Relaxed structures from a DFT study of the etch step (*Ge)2(*GeH)Si(OH) + HF(g) + HF(g) → (*Ge)2SiF(OH) + *GeH2 + HF(g) (HF breaking the Si-Ge dimer bond, with a second HF as the proton's relay) on Si0.5Ge0.5(100), with OH on each dimer's Si and H on its Ge, on alternate sides of the row

They can include metastable forms, forms that only their symmetry keeps from distorting, and reference structures, such as a clean host or a free molecule. Many lattices were held, and may come from another functional. Learned potentials proposed many of the starting structures, and made any amorphous part.

A slab (2 F, 28 Ge, 26 H, 4 O and 28 Si atoms), relaxed in r2SCAN+rVV10 with the first 32 atoms held:
88
Lattice="11.0667 0 0 0 11.0667 0 0 0 27.5" pbc="T T F"
H 3.598 0.842 6.015
H 9.121 0.841 6.005
H 4.704 1.916 6.021
H 10.257 1.954 6.036
H 0.807 3.582 6.037
H 6.372 3.599 6.017
H 1.93 4.685 6.029
H 7.483 4.721 6.046
H 9.133 6.326 6.044
H 3.584 6.371 6
H 4.724 7.489 6.036
H 10.237 7.505 6.044
H 0.831 9.102 6.049
H 6.342 9.119 6.042
H 1.928 10.234 6.017
H 7.467 10.225 6.018
Ge 2.767 0 6.959
Ge 8.3 0 6.959
Si 0 2.767 6.959
Ge 5.533 2.767 6.959
Ge 2.767 5.533 6.959
Si 8.3 5.533 6.959
Si 0 8.3 6.959
Si 5.533 8.3 6.959
Si 1.383 1.383 8.343
Ge 6.917 1.383 8.343
Si 4.15 4.15 8.343
Ge 9.683 4.15 8.343
Si 1.383 6.917 8.343
Si 6.917 6.917 8.343
Ge 4.15 9.683 8.343
Ge 9.683 9.683 8.343
Si 2.719 2.809 9.674
Si 0.048 5.516 9.706
Ge 5.54 5.528 9.726
Ge 2.757 8.277 9.744
Si 8.254 8.301 9.689
Si 5.545 11.049 9.717
Ge 0.004 0.043 9.764
Ge 8.334 2.741 9.793
Ge 4.108 1.384 10.991
Ge 9.655 6.899 10.999
Si 1.359 4.127 11.133
Si 6.938 4.16 11.079
Si 1.404 9.7 11.065
Si 9.721 1.399 11.231
Ge 4.164 6.913 11.225
Ge 6.901 9.664 11.169
Ge 5.526 2.773 12.377
Si 8.276 5.54 12.391
Ge 11.058 8.321 12.372
Si 2.768 11.051 12.376
Ge 8.331 0.001 12.628
Si 0.036 2.764 12.583
Ge 2.724 5.486 12.613
Si 5.533 8.305 12.647
Si 1.446 1.285 13.828
Ge 6.827 1.433 13.942
Ge 9.644 4.23 13.885
Si 6.955 6.833 13.868
Ge 1.304 6.987 13.939
Si 9.78 9.634 13.902
Si 4.081 9.759 13.853
Ge 4.204 4.072 13.957
Si 5.004 0.427 15.129
Ge 8.827 7.768 15.055
Ge 2.259 8.883 15.148
Si 0.487 10.602 15.096
Ge 3.257 2.16 15.153
Ge 7.763 3.326 15.173
Si 6.017 5.072 15.154
Si 10.577 6.031 15.176
H 8.433 8.279 16.5
H 2.829 2.493 16.604
H 8.159 2.954 16.622
H 2.659 8.532 16.598
O 5.38 10.937 16.646
O 11.035 11.029 16.612
O 5.477 5.466 16.661
O 11.053 5.686 16.705
H 0.583 0.462 17.159
H 5.823 0.489 17.235
H 6.048 5.99 17.235
H 10.405 5.316 17.328
H 7.875 7.483 17.441
F 7.481 6.915 18.124
F 9.07 4.921 18.45
H 8.465 5.643 18.432

A slab (2 F, 28 Ge, 26 H, 4 O and 28 Si atoms), relaxed in r2SCAN+rVV10 with the first 32 atoms held:
88
Lattice="11.0667 0 0 0 11.0667 0 0 0 27.5" pbc="T T F"
H 3.598 0.842 6.015
H 9.121 0.841 6.005
H 4.704 1.916 6.021
H 10.257 1.954 6.036
H 0.807 3.582 6.037
H 6.372 3.599 6.017
H 1.93 4.685 6.029
H 7.483 4.721 6.046
H 9.133 6.326 6.044
H 3.584 6.371 6
H 4.724 7.489 6.036
H 10.237 7.505 6.044
H 0.831 9.102 6.049
H 6.342 9.119 6.042
H 1.928 10.234 6.017
H 7.467 10.225 6.018
Ge 2.767 0 6.959
Ge 8.3 0 6.959
Si 0 2.767 6.959
Ge 5.533 2.767 6.959
Ge 2.767 5.533 6.959
Si 8.3 5.533 6.959
Si 0 8.3 6.959
Si 5.533 8.3 6.959
Si 1.383 1.383 8.343
Ge 6.917 1.383 8.343
Si 4.15 4.15 8.343
Ge 9.683 4.15 8.343
Si 1.383 6.917 8.343
Si 6.917 6.917 8.343
Ge 4.15 9.683 8.343
Ge 9.683 9.683 8.343
Si 2.721 2.807 9.673
Si 0.054 5.512 9.705
Ge 5.55 5.524 9.725
Ge 2.75 8.279 9.747
Si 8.254 8.299 9.688
Si 5.543 11.051 9.718
Ge 0.005 0.037 9.762
Ge 8.329 2.752 9.795
Ge 4.11 1.39 10.996
Ge 9.66 6.893 10.994
Si 1.363 4.125 11.134
Si 6.944 4.17 11.104
Si 1.391 9.693 11.081
Si 9.721 1.401 11.212
Ge 4.17 6.911 11.204
Ge 6.9 9.661 11.165
Ge 5.52 2.783 12.394
Si 8.302 5.556 12.414
Ge 11.034 8.305 12.395
Si 2.765 11.05 12.374
Ge 8.322 0.018 12.602
Si 0.039 2.75 12.572
Ge 2.758 5.474 12.595
Si 5.522 8.301 12.635
Si 1.454 1.287 13.83
Si 4.077 9.761 13.849
Ge 6.83 1.431 13.938
Ge 9.618 4.171 13.892
Si 6.926 6.815 13.865
Ge 1.366 7.004 13.911
Si 9.772 9.67 13.893
Ge 4.215 4.085 13.994
Si 5.009 0.423 15.121
Ge 8.501 8.083 15.142
Si 0.483 10.617 15.104
Ge 3.261 2.159 15.161
Ge 7.748 3.299 15.208
Si 6.039 5.061 15.204
Si 10.881 5.745 15.175
Ge 2.264 8.898 15.165
H 9.739 6.969 15.322
H 2.824 2.476 16.61
H 8.172 2.885 16.628
H 8.19 8.435 16.593
H 2.663 8.52 16.604
O 5.387 10.903 16.622
O 10.999 11.041 16.602
O 0.32 5.408 16.65
O 5.581 5.491 16.714
F 8.171 5.753 16.921
H 5.837 0.425 17.235
H 0.493 0.518 17.165
H 6.397 5.712 17.21
H 10.748 4.989 17.327
H 8.894 5.098 17.626
F 9.641 4.514 18.15

A slab (2 F, 28 Ge, 26 H, 4 O and 28 Si atoms), relaxed in r2SCAN+rVV10 with the first 32 atoms held:
88
Lattice="11.0667 0 0 0 11.0667 0 0 0 27.5" pbc="T T F"
H 3.598 0.842 6.015
H 9.121 0.841 6.005
H 4.704 1.916 6.021
H 10.257 1.954 6.036
H 0.807 3.582 6.037
H 6.372 3.599 6.017
H 1.93 4.685 6.029
H 7.483 4.721 6.046
H 9.133 6.326 6.044
H 3.584 6.371 6
H 4.724 7.489 6.036
H 10.237 7.505 6.044
H 0.831 9.102 6.049
H 6.342 9.119 6.042
H 1.928 10.234 6.017
H 7.467 10.225 6.018
Ge 2.767 0 6.959
Ge 8.3 0 6.959
Si 0 2.767 6.959
Ge 5.533 2.767 6.959
Ge 2.767 5.533 6.959
Si 8.3 5.533 6.959
Si 0 8.3 6.959
Si 5.533 8.3 6.959
Si 1.383 1.383 8.343
Ge 6.917 1.383 8.343
Si 4.15 4.15 8.343
Ge 9.683 4.15 8.343
Si 1.383 6.917 8.343
Si 6.917 6.917 8.343
Ge 4.15 9.683 8.343
Ge 9.683 9.683 8.343
Si 2.72 2.808 9.673
Si 0.051 5.514 9.714
Ge 5.548 5.525 9.726
Ge 2.751 8.277 9.743
Si 8.256 8.295 9.69
Si 5.544 11.052 9.72
Ge 0.006 0.036 9.759
Ge 8.327 2.758 9.791
Ge 4.117 1.397 10.996
Ge 9.646 6.887 11.013
Si 1.373 4.132 11.14
Si 6.938 4.167 11.103
Si 1.396 9.692 11.074
Si 9.722 1.408 11.2
Ge 4.153 6.899 11.204
Ge 6.899 9.652 11.164
Ge 5.507 2.804 12.4
Si 8.27 5.556 12.437
Ge 11.049 8.299 12.391
Si 2.766 11.056 12.364
Ge 8.329 0.021 12.584
Si 0.045 2.749 12.562
Ge 2.801 5.429 12.629
Si 5.504 8.294 12.626
Si 1.485 1.314 13.824
Si 4.069 9.759 13.836
Ge 6.809 1.407 13.91
Ge 9.594 4.145 13.884
Si 6.888 6.828 13.896
Ge 1.382 6.987 13.908
Si 9.82 9.713 13.87
Ge 4.36 4.165 14.07
Si 4.987 0.424 15.11
Ge 3.296 2.216 15.134
Si 10.843 5.758 15.136
Ge 8.499 8.158 15.061
Si 0.52 10.648 15.098
Ge 7.74 3.227 15.217
Ge 2.263 8.895 15.159
H 9.668 6.94 15.266
Si 6.214 5.171 15.498
H 8.243 8.448 16.545
O 11.051 0.014 16.605
H 2.826 2.454 16.593
H 8.287 2.754 16.588
F 7.476 5.763 16.631
H 2.67 8.531 16.601
O 5.377 10.894 16.61
O 5.051 5.391 16.666
O 0.189 5.469 16.673
H 0.574 0.556 17.14
H 5.832 0.421 17.216
H 10.576 5.148 17.301
H 5.379 5.812 17.469
H 8.451 5.201 17.649
F 9.157 4.892 18.219

A slab (2 F, 28 Ge, 26 H, 4 O and 28 Si atoms), relaxed in r2SCAN+rVV10 with the first 32 atoms held:
88
Lattice="11.0667 0 0 0 11.0667 0 0 0 27.5" pbc="T T F"
H 3.598 0.842 6.015
H 9.121 0.841 6.005
H 4.704 1.916 6.021
H 10.257 1.954 6.036
H 0.807 3.582 6.037
H 6.372 3.599 6.017
H 1.93 4.685 6.029
H 7.483 4.721 6.046
H 9.133 6.326 6.044
H 3.584 6.371 6
H 4.724 7.489 6.036
H 10.237 7.505 6.044
H 0.831 9.102 6.049
H 6.342 9.119 6.042
H 1.928 10.234 6.017
H 7.467 10.225 6.018
Ge 2.767 0 6.959
Ge 8.3 0 6.959
Si 0 2.767 6.959
Ge 5.533 2.767 6.959
Ge 2.767 5.533 6.959
Si 8.3 5.533 6.959
Si 0 8.3 6.959
Si 5.533 8.3 6.959
Si 1.383 1.383 8.343
Ge 6.917 1.383 8.343
Si 4.15 4.15 8.343
Ge 9.683 4.15 8.343
Si 1.383 6.917 8.343
Si 6.917 6.917 8.343
Ge 4.15 9.683 8.343
Ge 9.683 9.683 8.343
Si 2.724 2.808 9.672
Si 0.054 5.514 9.706
Ge 5.551 5.522 9.728
Ge 2.739 8.282 9.747
Si 8.251 8.305 9.691
Si 5.549 11.049 9.719
Ge 0.01 0.023 9.761
Ge 8.324 2.762 9.79
Ge 4.116 1.388 10.993
Ge 9.662 6.902 10.994
Si 1.371 4.129 11.13
Si 6.955 4.185 11.118
Si 1.375 9.674 11.108
Si 9.719 1.398 11.178
Ge 4.16 6.912 11.188
Ge 6.901 9.667 11.177
Ge 5.526 2.786 12.393
Si 8.315 5.582 12.433
Ge 11.002 8.296 12.445
Si 2.775 11.039 12.368
Si 0.04 2.727 12.529
Ge 8.354 0.03 12.597
Ge 2.747 5.498 12.601
Si 5.514 8.279 12.619
Si 1.453 1.281 13.802
Ge 9.65 4.156 13.843
Si 4.087 9.748 13.844
Ge 6.827 1.415 13.935
Si 6.951 6.862 13.877
Si 9.742 9.673 13.936
Ge 4.216 4.097 13.983
Ge 1.33 6.986 13.951
Si 4.988 0.428 15.119
Ge 3.262 2.161 15.123
Si 0.494 10.618 15.096
Ge 7.767 3.302 15.164
Si 6.053 5.082 15.172
Si 0.048 5.441 15.208
Ge 8.116 8.483 15.213
Ge 2.266 8.894 15.156
H 7.038 9.533 15.525
O 1.14 4.531 16.02
H 0.871 3.708 16.439
F 10.208 6.164 16.366
O 0.036 0.021 16.624
H 2.851 2.419 16.596
H 8.197 2.943 16.608
H 8.609 7.995 16.571
H 2.668 8.552 16.607
O 5.629 5.479 16.712
O 5.277 10.991 16.674
H 0.746 0.197 17.249
H 5.767 0.523 17.245
H 6.38 5.657 17.299
H 8.895 5.886 17.381
F 8.168 5.663 17.933

A slab (2 F, 28 Ge, 26 H, 4 O and 28 Si atoms), relaxed in r2SCAN+rVV10 with the first 32 atoms held:
88
Lattice="11.0667 0 0 0 11.0667 0 0 0 27.5" pbc="T T F"
H 3.598 0.842 6.015
H 9.121 0.841 6.005
H 4.704 1.916 6.021
H 10.257 1.954 6.036
H 0.807 3.582 6.037
H 6.372 3.599 6.017
H 1.93 4.685 6.029
H 7.483 4.721 6.046
H 9.133 6.326 6.044
H 3.584 6.371 6
H 4.724 7.489 6.036
H 10.237 7.505 6.044
H 0.831 9.102 6.049
H 6.342 9.119 6.042
H 1.928 10.234 6.017
H 7.467 10.225 6.018
Ge 2.767 0 6.959
Ge 8.3 0 6.959
Si 0 2.767 6.959
Ge 5.533 2.767 6.959
Ge 2.767 5.533 6.959
Si 8.3 5.533 6.959
Si 0 8.3 6.959
Si 5.533 8.3 6.959
Si 1.383 1.383 8.343
Ge 6.917 1.383 8.343
Si 4.15 4.15 8.343
Ge 9.683 4.15 8.343
Si 1.383 6.917 8.343
Si 6.917 6.917 8.343
Ge 4.15 9.683 8.343
Ge 9.683 9.683 8.343
Si 2.72 2.81 9.673
Si 0.055 5.51 9.706
Ge 5.537 5.529 9.728
Ge 2.755 8.277 9.743
Si 8.259 8.298 9.685
Si 5.543 11.053 9.721
Ge 0.002 0.046 9.766
Ge 8.332 2.743 9.79
Ge 4.108 1.395 11
Ge 9.663 6.893 10.992
Si 1.369 4.125 11.139
Si 6.937 4.159 11.078
Si 1.401 9.7 11.066
Si 9.724 1.411 11.231
Ge 4.156 6.912 11.223
Ge 6.908 9.665 11.159
Ge 5.522 2.788 12.395
Si 8.283 5.536 12.38
Ge 11.056 8.316 12.371
Si 2.765 11.055 12.376
Ge 8.339 0.005 12.613
Si 0.04 2.772 12.594
Ge 2.729 5.481 12.631
Si 5.54 8.298 12.624
Si 1.453 1.297 13.847
Si 6.964 6.833 13.835
Si 4.101 9.76 13.824
Ge 6.833 1.424 13.933
Ge 9.643 4.234 13.899
Ge 1.289 6.972 13.949
Si 9.761 9.62 13.891
Ge 4.221 4.095 14.004
Si 0.517 10.553 15.039
Si 5.013 0.416 15.123
Si 10.472 6.115 15.146
Ge 8.74 7.829 15.087
Ge 2.298 8.861 15.11
Ge 3.275 2.159 15.168
Ge 7.774 3.303 15.171
Si 6.076 5.083 15.174
H 8.323 8.193 16.518
H 2.835 2.467 16.623
H 8.175 2.913 16.612
H 2.678 8.561 16.574
O 5.363 10.899 16.633
O 5.699 5.507 16.719
O 0.059 10.833 16.655
O 10.705 5.762 16.783
H 0.599 0.395 17.148
H 5.817 0.42 17.243
H 6.476 5.634 17.286
H 11.033 6.543 17.263
H 11.018 9.391 17.362
H 9.27 5.539 17.453
F 10.997 8.475 17.656
F 8.367 5.467 17.78

A slab (2 F, 28 Ge, 26 H, 4 O and 28 Si atoms), relaxed in r2SCAN+rVV10 with the first 32 atoms held:
88
Lattice="11.0667 0 0 0 11.0667 0 0 0 27.5" pbc="T T F"
H 3.598 0.842 6.015
H 9.121 0.841 6.005
H 4.704 1.916 6.021
H 10.257 1.954 6.036
H 0.807 3.582 6.037
H 6.372 3.599 6.017
H 1.93 4.685 6.029
H 7.483 4.721 6.046
H 9.133 6.326 6.044
H 3.584 6.371 6
H 4.724 7.489 6.036
H 10.237 7.505 6.044
H 0.831 9.102 6.049
H 6.342 9.119 6.042
H 1.928 10.234 6.017
H 7.467 10.225 6.018
Ge 2.767 0 6.959
Ge 8.3 0 6.959
Si 0 2.767 6.959
Ge 5.533 2.767 6.959
Ge 2.767 5.533 6.959
Si 8.3 5.533 6.959
Si 0 8.3 6.959
Si 5.533 8.3 6.959
Si 1.383 1.383 8.343
Ge 6.917 1.383 8.343
Si 4.15 4.15 8.343
Ge 9.683 4.15 8.343
Si 1.383 6.917 8.343
Si 6.917 6.917 8.343
Ge 4.15 9.683 8.343
Ge 9.683 9.683 8.343
Si 2.721 2.811 9.674
Si 0.053 5.515 9.704
Ge 5.536 5.528 9.724
Ge 2.754 8.277 9.747
Si 8.254 8.305 9.688
Si 5.546 11.053 9.719
Ge 0 0.042 9.765
Ge 8.333 2.737 9.792
Ge 4.111 1.39 10.996
Ge 9.666 6.906 10.99
Si 1.363 4.126 11.133
Si 6.932 4.156 11.073
Si 1.397 9.698 11.069
Si 9.717 1.394 11.234
Ge 4.161 6.911 11.223
Ge 6.907 9.674 11.171
Ge 5.532 2.773 12.396
Si 8.282 5.54 12.357
Ge 11.048 8.326 12.388
Si 2.766 11.053 12.369
Si 0.038 2.759 12.574
Ge 2.721 5.489 12.621
Si 5.531 8.309 12.632
Ge 8.339 11.064 12.65
Si 1.449 1.287 13.824
Si 6.993 6.857 13.826
Si 4.08 9.761 13.839
Ge 9.644 4.237 13.852
Ge 1.291 6.981 13.949
Si 9.764 9.61 13.94
Ge 6.816 1.414 13.97
Ge 4.197 4.074 13.984
Si 6.085 5.079 15.08
Ge 8.791 7.773 15.136
Ge 2.26 8.883 15.136
Si 0.486 10.605 15.096
Si 4.989 0.404 15.159
Ge 3.253 2.149 15.172
Ge 7.788 3.311 15.162
Si 10.535 6.042 15.16
H 2.795 2.489 16.61
H 8.191 3.024 16.628
H 8.343 8.132 16.563
H 2.673 8.538 16.587
O 0.008 11.046 16.621
O 5.804 5.557 16.695
O 11.013 5.626 16.69
O 5.338 10.879 16.654
H 5.326 6.382 16.836
H 0.652 0.446 17.162
H 5.562 0.49 17.311
H 10.357 5.217 17.263
H 6.29 4.862 17.889
F 5.513 2.19 17.978
H 5.984 2.956 18.308
F 6.606 4.308 18.64

A slab (2 F, 28 Ge, 26 H, 4 O and 28 Si atoms), relaxed in r2SCAN+rVV10 with the first 32 atoms held:
88
Lattice="11.0667 0 0 0 11.0667 0 0 0 27.5" pbc="T T F"
H 3.598 0.842 6.015
H 9.121 0.841 6.005
H 4.704 1.916 6.021
H 10.257 1.954 6.036
H 0.807 3.582 6.037
H 6.372 3.599 6.017
H 1.93 4.685 6.029
H 7.483 4.721 6.046
H 9.133 6.326 6.044
H 3.584 6.371 6
H 4.724 7.489 6.036
H 10.237 7.505 6.044
H 0.831 9.102 6.049
H 6.342 9.119 6.042
H 1.928 10.234 6.017
H 7.467 10.225 6.018
Ge 2.767 0 6.959
Ge 8.3 0 6.959
Si 0 2.767 6.959
Ge 5.533 2.767 6.959
Ge 2.767 5.533 6.959
Si 8.3 5.533 6.959
Si 0 8.3 6.959
Si 5.533 8.3 6.959
Si 1.383 1.383 8.343
Ge 6.917 1.383 8.343
Si 4.15 4.15 8.343
Ge 9.683 4.15 8.343
Si 1.383 6.917 8.343
Si 6.917 6.917 8.343
Ge 4.15 9.683 8.343
Ge 9.683 9.683 8.343
Si 2.722 2.808 9.673
Si 0.05 5.516 9.705
Ge 5.538 5.53 9.725
Ge 2.756 8.278 9.745
Si 8.253 8.304 9.69
Si 5.547 11.05 9.719
Ge 0.001 0.043 9.764
Ge 8.334 2.739 9.792
Ge 4.113 1.388 10.994
Ge 9.659 6.901 10.996
Si 1.364 4.128 11.129
Si 6.937 4.16 11.073
Si 1.402 9.703 11.065
Si 9.718 1.396 11.233
Ge 4.169 6.92 11.225
Ge 6.903 9.669 11.174
Ge 5.532 2.777 12.385
Si 8.272 5.545 12.378
Ge 11.047 8.332 12.375
Si 2.77 11.053 12.373
Si 0.041 2.761 12.575
Ge 2.734 5.485 12.606
Ge 8.339 11.063 12.642
Si 5.543 8.304 12.653
Si 1.446 1.285 13.826
Si 4.088 9.766 13.849
Ge 9.634 4.221 13.864
Si 6.974 6.833 13.868
Ge 1.312 6.992 13.924
Si 9.769 9.615 13.931
Ge 6.834 1.437 13.954
Ge 4.219 4.089 13.965
Si 5.002 0.435 15.134
Ge 3.256 2.172 15.142
Si 10.519 6.077 15.098
Ge 8.779 7.793 15.135
Ge 2.266 8.887 15.141
Si 0.489 10.599 15.096
Ge 7.768 3.336 15.186
Si 6.032 5.09 15.175
H 2.813 2.507 16.592
H 8.194 2.971 16.628
H 8.394 8.128 16.584
H 2.658 8.529 16.592
O 11.063 11.019 16.623
O 5.531 5.509 16.676
O 10.873 5.706 16.723
O 5.349 10.937 16.651
H 0.606 5.194 16.892
H 0.674 0.25 17.239
H 5.852 0.446 17.236
H 6.185 5.505 17.4
H 10.114 6.11 17.922
F 7.38 5.235 18.613
H 8.217 5.697 18.67
F 9.576 6.371 18.7

A slab (2 F, 28 Ge, 26 H, 4 O and 28 Si atoms), relaxed in r2SCAN+rVV10 with the first 32 atoms held:
88
Lattice="11.0667 0 0 0 11.0667 0 0 0 27.5" pbc="T T F"
H 3.598 0.842 6.015
H 9.121 0.841 6.005
H 4.704 1.916 6.021
H 10.257 1.954 6.036
H 0.807 3.582 6.037
H 6.372 3.599 6.017
H 1.93 4.685 6.029
H 7.483 4.721 6.046
H 9.133 6.326 6.044
H 3.584 6.371 6
H 4.724 7.489 6.036
H 10.237 7.505 6.044
H 0.831 9.102 6.049
H 6.342 9.119 6.042
H 1.928 10.234 6.017
H 7.467 10.225 6.018
Ge 2.767 0 6.959
Ge 8.3 0 6.959
Si 0 2.767 6.959
Ge 5.533 2.767 6.959
Ge 2.767 5.533 6.959
Si 8.3 5.533 6.959
Si 0 8.3 6.959
Si 5.533 8.3 6.959
Si 1.383 1.383 8.343
Ge 6.917 1.383 8.343
Si 4.15 4.15 8.343
Ge 9.683 4.15 8.343
Si 1.383 6.917 8.343
Si 6.917 6.917 8.343
Ge 4.15 9.683 8.343
Ge 9.683 9.683 8.343
Si 2.722 2.808 9.672
Si 0.049 5.516 9.704
Ge 5.54 5.529 9.725
Ge 2.758 8.276 9.745
Si 8.252 8.304 9.69
Si 5.547 11.048 9.719
Ge 0 0.046 9.763
Ge 8.334 2.74 9.793
Ge 4.113 1.387 10.992
Ge 9.655 6.899 10.994
Si 1.362 4.127 11.128
Si 6.937 4.16 11.077
Si 1.402 9.704 11.061
Si 9.717 1.396 11.234
Ge 4.171 6.917 11.224
Ge 6.903 9.668 11.176
Ge 5.531 2.774 12.384
Si 8.273 5.543 12.384
Ge 11.041 8.34 12.365
Si 2.771 11.05 12.372
Si 0.041 2.761 12.575
Ge 2.734 5.482 12.603
Ge 8.337 11.063 12.643
Si 5.545 8.299 12.654
Si 1.448 1.285 13.822
Si 4.09 9.762 13.848
Ge 9.634 4.215 13.87
Si 6.976 6.832 13.875
Ge 1.31 6.998 13.901
Si 9.764 9.611 13.929
Ge 6.831 1.433 13.955
Ge 4.214 4.083 13.964
Si 4.997 0.433 15.135
Ge 3.253 2.168 15.145
Si 10.541 6.062 15.087
Ge 8.79 7.784 15.14
Ge 2.258 8.889 15.131
Si 0.48 10.605 15.089
Ge 7.761 3.332 15.185
Si 6.026 5.085 15.171
H 2.81 2.497 16.595
H 8.181 2.966 16.629
H 8.408 8.131 16.586
H 2.646 8.514 16.581
O 11.054 11.032 16.613
O 5.518 5.48 16.678
O 11.019 5.582 16.656
O 5.344 10.94 16.655
H 0.744 6.016 16.995
H 0.597 0.49 17.142
H 5.816 0.468 17.245
H 6.2 5.677 17.347
H 10.184 5.009 17.713
F 9.604 4.649 18.425
F 7.509 5.964 18.437
H 8.305 5.43 18.465

A slab (2 F, 28 Ge, 26 H, 4 O and 28 Si atoms), relaxed in r2SCAN+rVV10 with the first 32 atoms held:
88
Lattice="11.0667 0 0 0 11.0667 0 0 0 27.5" pbc="T T F"
H 3.598 0.842 6.015
H 9.121 0.841 6.005
H 4.704 1.916 6.021
H 10.257 1.954 6.036
H 0.807 3.582 6.037
H 6.372 3.599 6.017
H 1.93 4.685 6.029
H 7.483 4.721 6.046
H 9.133 6.326 6.044
H 3.584 6.371 6
H 4.724 7.489 6.036
H 10.237 7.505 6.044
H 0.831 9.102 6.049
H 6.342 9.119 6.042
H 1.928 10.234 6.017
H 7.467 10.225 6.018
Ge 2.767 0 6.959
Ge 8.3 0 6.959
Si 0 2.767 6.959
Ge 5.533 2.767 6.959
Ge 2.767 5.533 6.959
Si 8.3 5.533 6.959
Si 0 8.3 6.959
Si 5.533 8.3 6.959
Si 1.383 1.383 8.343
Ge 6.917 1.383 8.343
Si 4.15 4.15 8.343
Ge 9.683 4.15 8.343
Si 1.383 6.917 8.343
Si 6.917 6.917 8.343
Ge 4.15 9.683 8.343
Ge 9.683 9.683 8.343
Si 2.719 2.811 9.674
Si 0.046 5.518 9.704
Ge 5.54 5.528 9.722
Ge 2.757 8.277 9.748
Si 8.252 8.306 9.691
Si 5.547 11.048 9.717
Ge 0.003 0.041 9.763
Ge 8.338 2.733 9.794
Ge 4.108 1.381 10.987
Ge 9.661 6.907 10.996
Si 1.355 4.129 11.129
Si 6.937 4.157 11.068
Si 1.4 9.701 11.069
Si 9.72 1.385 11.239
Ge 4.176 6.915 11.224
Ge 6.906 9.674 11.178
Ge 5.536 2.763 12.37
Si 8.275 5.541 12.369
Ge 11.048 8.334 12.385
Si 2.765 11.055 12.374
Si 0.037 2.755 12.577
Ge 2.726 5.492 12.6
Si 5.542 8.311 12.653
Ge 8.347 11.05 12.663
Si 1.448 1.29 13.829
Ge 4.188 4.056 13.931
Ge 9.627 4.218 13.852
Si 6.999 6.852 13.86
Ge 1.322 7.002 13.923
Si 4.078 9.765 13.851
Ge 6.828 1.43 13.955
Si 9.783 9.606 13.962
Si 4.996 0.43 15.133
Si 6.011 5.086 15.072
Si 10.593 6 15.114
Si 0.496 10.63 15.13
Ge 3.252 2.162 15.162
Ge 7.753 3.342 15.179
Ge 8.839 7.74 15.162
Ge 2.255 8.898 15.158
H 2.84 2.525 16.604
F 11.005 2.857 16.638
H 8.133 3.023 16.644
O 0.034 5.381 16.606
O 5.398 5.554 16.588
H 8.402 8.087 16.6
H 2.671 8.53 16.598
O 5.367 10.915 16.642
O 0.133 0.03 16.667
H 11.047 3.824 16.692
H 0.088 0.985 16.824
F 2.859 5.625 16.805
H 3.823 5.622 16.773
H 0.941 5.632 16.852
H 5.926 6.174 17.104
H 5.792 0.457 17.254

A slab (1 F, 28 Ge, 25 H, 4 O and 28 Si atoms), relaxed in r2SCAN+rVV10 with the first 32 atoms held:
86
Lattice="11.0667 0 0 0 11.0667 0 0 0 27.5" pbc="T T F"
H 3.598 0.842 6.015
H 9.121 0.841 6.005
H 4.704 1.916 6.021
H 10.257 1.954 6.036
H 0.807 3.582 6.037
H 6.372 3.599 6.017
H 1.93 4.685 6.029
H 7.483 4.721 6.046
H 9.133 6.326 6.044
H 3.584 6.371 6
H 4.724 7.489 6.036
H 10.237 7.505 6.044
H 0.831 9.102 6.049
H 6.342 9.119 6.042
H 1.928 10.234 6.017
H 7.467 10.225 6.018
Ge 2.767 0 6.959
Ge 8.3 0 6.959
Si 0 2.767 6.959
Ge 5.533 2.767 6.959
Ge 2.767 5.533 6.959
Si 8.3 5.533 6.959
Si 0 8.3 6.959
Si 5.533 8.3 6.959
Si 1.383 1.383 8.343
Ge 6.917 1.383 8.343
Si 4.15 4.15 8.343
Ge 9.683 4.15 8.343
Si 1.383 6.917 8.343
Si 6.917 6.917 8.343
Ge 4.15 9.683 8.343
Ge 9.683 9.683 8.343
Si 2.723 2.809 9.673
Si 0.055 5.512 9.706
Ge 5.553 5.522 9.725
Ge 2.737 8.283 9.747
Si 8.253 8.305 9.691
Si 5.548 11.049 9.718
Ge 0.009 0.023 9.762
Ge 8.327 2.759 9.791
Ge 4.115 1.388 10.99
Ge 9.665 6.901 10.993
Si 1.37 4.127 11.133
Si 6.956 4.185 11.114
Si 1.373 9.675 11.109
Si 9.723 1.398 11.185
Ge 4.162 6.911 11.182
Ge 6.904 9.67 11.175
Ge 5.542 2.773 12.387
Si 8.318 5.579 12.429
Ge 11.015 8.28 12.448
Si 2.771 11.044 12.367
Si 0.034 2.737 12.542
Ge 8.359 0.025 12.603
Ge 2.755 5.494 12.593
Si 5.508 8.288 12.611
Si 1.462 1.295 13.811
Si 4.091 9.761 13.837
Ge 6.838 1.416 13.946
Ge 9.651 4.176 13.857
Si 6.95 6.87 13.862
Si 9.756 9.665 13.933
Ge 4.224 4.084 13.962
Ge 1.346 6.97 13.955
Si 4.991 0.443 15.126
Ge 3.269 2.168 15.141
Si 6.056 5.101 15.145
Ge 2.27 8.895 15.144
Si 0.508 10.633 15.093
Ge 7.766 3.315 15.173
Si 0.049 5.453 15.234
Ge 8.142 8.453 15.216
H 7.065 9.523 15.52
O 1.128 4.489 16.009
H 0.812 3.691 16.447
F 10.247 6.203 16.362
O 0.167 0.166 16.606
H 2.881 2.449 16.611
H 8.184 2.98 16.626
H 8.6 7.951 16.582
H 2.67 8.566 16.601
O 5.261 0.091 16.724
O 5.7 5.672 16.66
H 5.863 10.424 16.894
H 5.202 5.09 17.242
H 10.895 10.611 17.256
